Computed values

According to GGA-PBE, monoclinic AlTaO4 (001) (space group C2/m, monoclinic) (18.5 Å film) has an electron affinity χ of 2.92 eV.

According to GGA-PBE, the (100) surface of In5As2Sb3 (space group I-4m2) (9.2 Å film) has an electron affinity χ of 4.05 eV.

At the r2SCAN0 level, rhombohedral TlInP2 (11-20) (space group R3m, rhombohedral) (10.7 Å film) shows an electron affinity χ of 4.07 eV.

At the GGA-PBEsol level, a sheet of W3TeS5 (remark: doubtful) shows an electron affinity χ of 4.13 eV.

According to LDA+SOC, a nanosheet of hexagonal In2TeSe (space group P63mc, hexagonal) (1 layer) (remark: doubtful) has an electron affinity χ of 4.52 eV.

At the PBE+D3(BJ) level, a sheet of tetradymite-type Sb2SeTe2 (space group R-3m) (1 layer) shows an electron affinity χ of 4.21 eV.

According to PBE+D3(BJ), silicon at a substitutional site in a sheet of C (1 in 32) (remark: doubtful) has an electron affinity χ of 4.41 eV.

According to GGA-PBEsol, rhombohedral MgCdSe2 (11-20) (space group R3m, rhombohedral) (4.3 Å film) has an electron affinity χ of 3.66 eV.

At the PBE+D3(BJ) level, a nanosheet of trigonal WSSe (space group P-3m1, trigonal) (2 layers) shows an electron affinity χ of 3.41 eV.

According to GGA-PBEsol, orthorhombic Mg2SnO4 (010) (space group Pbam, orthorhombic) (14.7 Å film) has an electron affinity χ of 3.73 eV.

According to PBE+D3, trigonal SnPbGe2 (11-20) (space group P3m1, trigonal) (4.5 Å film) has an electron affinity χ of 4.33 eV.

According to GGA-PBEsol, trigonal Mg2ZnO3 (11-20) (space group P-3m1, trigonal) (7.5 Å film) has an electron affinity χ of 3.45 eV.